Calculated properties

Compound  System  Theory  Remark  Trap level Et − Ev (0/2−) [eV]
interstitial O in a non-crystalline In-Ga-Zn mixed oxide (In:Ga:Zn = 2:1:1 by moles of metal)  at a site where it rests at charge 0 as a peroxide ion, with O bonded to In at 2.25 Å, In at 2.38 Å, In at 2.43 Å, and O bonded to In at 2.27 Å, Ga at 2.34 Å, In at 2.47 Å  hybrid DFT (HSE06)  a learned potential made the glass; not checked against measurements, and a related check on crystals missed; one site in one model; includes a lasting rearrangement of the glass  1.59